Within r²SCAN on HSE06 geometries, Pb_Hf in monoclinic HfO2 (space group #14) (charge -1, spin 1/2, about C1 symmetry, nucleus: O with 3 Hf at 2.12 to 2.19 Å and 1 Pb at 2.30 Å, 2.3 Å from the atom with the most spin) (remark: this charge is never the stable one) is found to have a ¹⁷O quadrupolar coupling constant CQ of -1.00 MHz and a N↑ − N↓ in the atom's Voronoi cell of 0.107 electrons.
Within r²SCAN on HSE06 geometries, Ge_Zr-O_i in monoclinic ZrO2 (charge +1, spin 1/2, about C1 symmetry, nucleus: O with 4 Zr at 2.14 to 2.28 Å, 2.79 Å from the atom with the most spin) is found to have a ¹⁷O quadrupolar coupling constant CQ of -0.81 MHz and a N↑ − N↓ in the atom's Voronoi cell of 0.020 electrons.